At the one-shot HSE06 on r2SCAN+rVV10 orbitals and geometries level, a freestanding (101)-oriented tetragonal HfO2 (P42/nmc) thin film with a thickness of 5 cation layers (Miller indices referred to a 3.6 × 3.6 × 5.2 Å cell, clean surface) (remark: not checked against measurements; it may have no barrier to the lower form; only metastable; the k-mesh can miss a band edge) shows an electron affinity measured from the bulk EC to the mean of the two surface vacuum levels of 2.04 eV.
According to transition-state theory on r2SCAN+rVV10, bis(ethylcyclopentadienyl)ruthenium adsorbed on a full inhibitor layer of benzoic acid (bound by PhCOOH + OH* → C7H5O2* + H2O; 0.7 per nm²) on methylated a-SiO2 representing SiOCH, with surface densities of 2.8 nm⁻² for Si-CH3 and 1.4 nm⁻² for OH (lateral cell area 1.45 nm², under 10 Pa of gas) (remark: not checked against measurements; one patch of a glass that a learned potential made; the slab may have a lower form; with estimated vibrations) has a log10 of the equilibrium fractional coverage by the intact molecule at 250 °C, ignoring reactions of -7.5.